Within r2SCAN molecular dynamics, the recoil ejection of ZrF from the surface of fluorinated monoclinic ZrO2(-111), with 18.0 F per nm² (kick along the outward normal to the group ZrF as a whole with ligands that it shared with its neighbours, which has 3 Zr-O, 3 Zr-F and 1 F-Zr bonds to the surface and whose Zr lies 2.30 Å below the highest atom, 1.33 nm² cell at 0 K, one trajectory after a recoil of 17.5 eV, the departing fragment being the kicked atoms with any ligands that hung on them, less any that have broken away) (remark: may be off, as the trajectory didn't conserve energy well) is found to have a restoring force acting on the outgoing fragment, t = 9.58 fs of 5.26 eV/Å, a restoring force acting on the outgoing fragment, t = 20.17 fs of 4.74 eV/Å, a restoring force acting on the outgoing fragment, t = 31.73 fs of 4.26 eV/Å, a restoring force acting on the outgoing fragment, t = 43.32 fs of 4.35 eV/Å, a restoring force acting on the outgoing fragment, t = 56.1 fs of 4.58 eV/Å and a restoring force acting on the outgoing fragment, t = 73.77 fs of 4.90 eV/Å.
The recoil ejection of HfF from the surface of fluorinated monoclinic HfO2(001), with 7.6 bridging F per nm², then modified (added HF: 0.9 per nm²) (14.12 eV recoil of HfF as a whole along the outward surface normal, 4 Hf-O and 2 Hf-F bonds to the surface, Hf 1.74 Å below the highest atom, 1.06 nm² cell, 0 K, single trajectory, departing fragment = kicked atoms plus any ligands still attached, minus any atoms that broke away) was studied in r2SCAN molecular dynamics (remark: may be off, as the trajectory didn't conserve energy well), where its restoring force acting on the outgoing fragment, t = 14.8 fs equals 4.16 eV/Å, its restoring force acting on the outgoing fragment, t = 29.8 fs equals 4.23 eV/Å, its restoring force acting on the outgoing fragment, t = 46.3 fs equals 5.05 eV/Å, its restoring force acting on the outgoing fragment, t = 64.3 fs equals 4.80 eV/Å, its restoring force acting on the outgoing fragment, t = 88.3 fs equals 4.36 eV/Å and its restoring force acting on the outgoing fragment, t = 119.8 fs equals 1.07 eV/Å.
Within r2SCAN molecular dynamics, the recoil ejection of AlF from the surface of initially bare Al(100), then modified (added F: 3.1 per nm²) (kick along the outward normal to the group AlF as a whole with ligands that it shared with its neighbours, which has 7 Al-Al and 1 F-Al bonds to the surface and whose Al lies 3.82 Å below the highest atom, 1.27 nm² cell at 0 K, one trajectory after a recoil of 5.907 eV, the departing fragment being the kicked atoms with any ligands that hung on them, less any that have broken away) is found to have a restoring force acting on the outgoing fragment, t = 10.33 fs of 2.28 eV/Å, a restoring force acting on the outgoing fragment, t = 21.96 fs of 2.60 eV/Å, a restoring force acting on the outgoing fragment, t = 37.23 fs of 1.97 eV/Å, a restoring force acting on the outgoing fragment, t = 53.97 fs of 2.10 eV/Å, a restoring force acting on the outgoing fragment, t = 76.66 fs of 2.23 eV/Å and a restoring force acting on the outgoing fragment, t = 115.89 fs of -0.14 eV/Å.
The recoil ejection of MoO4 from the surface of monolayer of MoS2, then modified (S replaced by 2 O: 11.5 per nm²) (kick along the outward normal to the group MoO4 as a whole with ligands that it shared with its neighbours, which has 2 Mo-O and 3 O-Mo bonds to the surface and whose Mo lies 1.85 Å below the highest atom, 1.40 nm² cell at 0 K, one trajectory after a recoil of 24.06 eV, the departing fragment being the kicked atoms with any ligands that hung on them, less any that have broken away) was studied in r2SCAN molecular dynamics, where its restoring force acting on the outgoing fragment, t = 190.41 fs equals 0.97 eV/Å and its restoring force acting on the outgoing fragment, t = 215.84 fs equals 1.34 eV/Å.
Within r2SCAN molecular dynamics, the recoil ejection of SiI from the surface of (111) face of silicon with I at a coverage of 7.8 nm⁻² substituting for H in an original termination of one H per outermost atom (kick along the outward normal to the group SiI as a whole, which has 3 Si-Si bonds to the surface and whose Si lies 2.45 Å below the highest atom, 1.15 nm² cell at 0 K, one trajectory after a recoil of 29.07 eV, the departing fragment being the kicked atoms with any ligands that hung on them, less any that have broken away) is found to have a restoring force acting on the outgoing fragment, t = 64.35 fs of 1.18 eV/Å, a restoring force acting on the outgoing fragment, t = 74.16 fs of 0.96 eV/Å, a restoring force acting on the outgoing fragment, t = 121.66 fs of 0.03 eV/Å and a restoring force acting on the outgoing fragment, t = 137.27 fs of -0.01 eV/Å.
The recoil ejection of ZnCl from the surface of initially bare wurtzite ZnO(10-10), then modified (O replaced by 2 Cl: 1.5 per nm²) (kick along the outward normal to the group ZnCl as a whole with ligands that it shared with its neighbours, which has 2 Zn-O, 1 Zn-Cl and 2 Cl-Zn bonds to the surface and whose Zn lies 2.85 Å below the highest atom, 1.34 nm² cell at 0 K, one trajectory after a recoil of 6.541 eV, the departing fragment being the kicked atoms with any ligands that hung on them, less any that have broken away) was studied in r2SCAN molecular dynamics, where its restoring force acting on the outgoing fragment, t = 15.69 fs equals 3.26 eV/Å, its restoring force acting on the outgoing fragment, t = 33.17 fs equals 2.27 eV/Å, its restoring force acting on the outgoing fragment, t = 51.17 fs equals 1.65 eV/Å, its restoring force acting on the outgoing fragment, t = 72.17 fs equals 1.74 eV/Å, its restoring force acting on the outgoing fragment, t = 99.17 fs equals 0.90 eV/Å and its restoring force acting on the outgoing fragment, t = 129.17 fs equals 0.50 eV/Å.